* Hf₅Ti₂N₈ (space group #63), helium in an interstitial position (Heᵢ): r2SCAN meta-GGA binding energy Eb of one inserted He atom -2.85 eV, ΔV_rel(He_i) 4.0 Å3, ΔM_tot of the cell on adding one He atom 0.00 μ_B